{"formula": "KNa2Sb", "sg": "Fm-3m", "xc": "GGA-PBEsol", "computed energy band gap [eV]": 0.8, "experimental value": "band gap 1.0 eV"}
{"formula": "NiF3", "sg": "R-3c", "case": "on the lattice of PdF3", "xc": "TPSS", "net spin moment [Bohr magnetons per atom]": 0.2}
{"formula": "Na6In2As3P", "sg": "Cm", "xc": "PET-OMat-S (machine-learned potential)", "remark": "without LO-TO splitting", "highest Γ-point phonon frequency [cm⁻¹]": 256}
{"formula": "InGaSTe", "sg": "P-3m1", "case": "under biaxial strain of -1% in the (0001) plane", "xc": "HSE06+D3(BJ)", "average volume per atom [Å3/atom]": 26}
{"formula": "Pb2ZrNbO6", "sg": "R3m", "xc": "GGA-PBEsol", "remark": "without LO-TO splitting", "highest Γ-point phonon frequency [cm⁻¹]": 763}
{"formula": "CsKRbIrH6", "sg": "F-43m", "xc": "GGA-PBEsol", "electron effective mass m* [m0]": 0.62}
{"formula": "NaAgSe", "sg": "F-43m", "xc": "r²SCAN", "formation energy per atom [eV per atom]": -0.7}
{"formula": "Sn2TiSe6", "sg": "C2/m", "xc": "rev-vdW-DF2", "average volume per atom [Å3/atom]": 25}